DFT results

We ran optB88-vdW//rev-vdW-DF2 on the reaction Ir(CH2CHCH2)(CH2CCH2)* → Ir(CH2CHCH2)* + CH2CCH2* on Si-terminated IrSi(011) (axes b < a < c) (remark: this method puts whole depositions too far uphill) and found that its reaction energy (each species adsorbed separately) is 0.31 eV.
We ran RPBE//rev-vdW-DF2 on the reaction Ta(N(CH3)2)2* + H* → Ta(N(CH3)2)* + HN(CH3)2* on N-terminated ε-TaN(10-11) (remark: this method puts whole depositions too far uphill) and found that its reaction energy (each species adsorbed separately) is 0.62 eV.